Calculated properties

With Stillinger-Weber (force field), we obtain for rhombohedral ordered Hg0.8Zn0.2Se (R3m) a volume of 26.9 Å³ per atom.
Calculations on tetragonal GeO8Ta3 (I-42m) with DFT-PBEsol yield an energy of formation of -2.36 eV per atom.
Calculations on orthorhombic CdMg2O6Zn3 (Pmmm) with DFT-r2SCAN yield a lattice constant a of 3.054 Å, a lattice constant b of 4.386 Å, a lattice constant c of 9.211 Å, a density of 6.099 g/cm³, a mean distance to the nearest neighbour of 2.116 Å and a shortest distance from O to its first shell of neighbours of 2.079 Å.
With PET-OMat-S (machine-learned potential), we obtain for orthorhombic Fe2NiPt (Pmm2) an energy of formation of -0.15 eV per atom.
Calculations on orthorhombic ordered Mo0.25W0.75S2 (Imm2) (+1.2% uniaxial deformation along [001]) with PET-OMAD-S+D3(BJ) (machine-learned potential) yield a volume of 16.6 Å³ per atom.
With DFT-PBEsol, we obtain for hexagonal C2SiTi (P6_3mc) (under biaxial strain of +1.5% in the (0001) plane) a volume of 11.7 Å³ per atom.
Calculations on monoclinic AlO3Sc (C2/m) (under biaxial strain of -1.5% in the (001) plane) with rigid-ion Morse (force field) yield an energy relative to the unstrained cell of 5.586 meV/atom and a mean in-plane stress, positive in tension of -5.899 GPa.
With DFT-PBE, we obtain for cubic Br3RbSn (Pm-3m) (+1% biaxial strain parallel to (111), zero out-of-plane strain) a hole mass (harmonic mean over directions) of 0.074 m_e, an energy relative to the unstrained cell of 0.911 meV/atom and a mean in-plane stress, positive in tension of 0.401 GPa.
Calculations on an isolated sheet of H6Na2Se6Sn with HSE06@PBE yield an ionization potential of 6.06 eV.
Calculations on tetragonal Ba2O6RuTi (P4/mmm) with TPSS yield a net moment of 0.11 μB per atom.
With DFT-PBEsol, we obtain for kalsilite (AlKO4Si) (P6_3) (under biaxial strain of +2% in the (0001) plane) (remark: without LO-TO splitting) a top optical phonon of 1103 cm⁻¹.
With DFT-PBEsol, we obtain for cubic O3RuSr (Pm-3m) a density of states within about 0.2 eV of the Fermi level of 0.608 states/eV per atom and a spin polarisation near the Fermi level of 9.06 %.
Calculations on tetragonal MgO2Sn (P4/nmm) with rev-vdW-DF2 yield an energy of formation of -1.99 eV per atom.
With r2SCAN+D3(BJ), we obtain for orthorhombic Li2O3Te (Cmm2) a hole mass (harmonic mean over directions) of 1.268 m_e.
With SevenNet-l3i5 (machine-learned potential), we obtain for trigonal Al3AsNP (P3m1) a shear modulus (Hill average) of 27.58 GPa, a Young's modulus (Hill average) of 74.30 GPa, an elastic constant C11 of 113.3 GPa, an elastic constant C12 of 67.92 GPa, an elastic constant C13 of 56.42 GPa and an elastic constant C33 of 142.1 GPa.
Calculations on VAsH (Immm) (on the lattice of VAsF) with DFT-r2SCAN yield a density of states within about 0.4 eV of the Fermi level of 0.319 states/eV per atom, a spin polarisation near the Fermi level of 4.82 % and a largest spin moment on one atom of 1.674 μB.
Calculations on orthorhombic CuO4Sn3 (Pmm2) with MACE-MPA-0 (machine-learned potential) (remark: doubtful: it includes the strain energy of another functional's geometry) yield an energy of formation of -1.18 eV per atom.
Calculations on VS2 (P-3m1) with DFT (LDA) yield a volume of 15.4 Å³ per atom.
With HSE06@PBE, we obtain for an isolated sheet of HfSe2 (-0.8% equibiaxial in-plane strain) a calculated smallest direct gap of 2.364 eV.
With DFT-PBEsol, we obtain for Sr2MnVO6 (Pmm2) (on the lattice of Ba2MnVO6) a mean distance to the nearest neighbour of 2.040 Å and a mean distance from the Sr site to its 12 nearest neighbours of 2.778 Å.
Calculations on an isolated sheet of Bi4GeSnTe8 with DFT-PBEsol (remark: doubtful: the gap is so narrow that the bands may be inverted) yield a mean electron mass of 0.09 electron masses.
Calculations on TaTe2 (R-3m) (+1.5% uniaxial strain along [11-20]) with PBE+D3(BJ) yield a lattice constant c of 20.50 Å, a density of 9.245 g/cm³, a mean distance to the nearest neighbour of 2.788 Å, a shortest distance from Te to its first shell of neighbours of 2.788 Å, a longest distance from Te to its first shell of neighbours of 2.794 Å and a mean transverse strain of -0.257 %. Experiment gives unstrained TaTe2 (rhombohedral, R-3m) a density of 9.4 g/cm³.
Calculations on trigonal AuGaSb2Te5 (P3m1) with rVV10 yield a volume of 30.3 Å³ per atom.
Calculations on cubic CaGaLi3Te4 (P-43m) with DFT-r2SCAN yield a calculated band gap of 0.97 eV.